DFT results

Formula  Symmetry  System  Method  Remark  Result  measured
Bi2OTe2  P4/nmm  at 2 GPa  rev-vdW-DF2  -  hole mass (harmonic mean over directions) 0.265 m_e  -
ordered Zr0.5Ti0.5S0.5Se1.5  Pm, #6  [001] axis strained uniaxially by +1%  HSE06  -  theoretical band gap 0.50 eV  -
LaTa2Fe3  P4/mmm  no spin  BEEF-vdW  doubtful: it includes the strain energy of another functional's geometry  energy relative to the ferromagnetic start -0.02 meV per Fe atom  -
ordered Mg0.4Hg0.2Zn0.4Se  R3m, #160  -  PBEsol  -  volume 25.1 Å³ per atom  -
Rh3ReAs4  Pm, #6  (001)-plane biaxial strain: +1%  MS-B86bl  -  density of states within about 0.2 eV of the Fermi level 0.549 states/eV per atom  -
TiO2(B)  C2/m  -1% uniaxial strain along [100]  r2SCAN  -  mean electron mass 2.09 electron masses  unstrained TiO2 (anatase, I41/amd): electron mass 1 m_e (single crystal)
Ag4Zn2TiGeSe8  C2, #5  -  r2SCAN  -  volume 24.9 Å³ per atom  -
Sn3Sb  I-42d, #122  -  SevenNet-0 (machine-learned potential)  -  lowest optical phonon at the zone centre (negative if imaginary) 24.39 cm⁻¹  -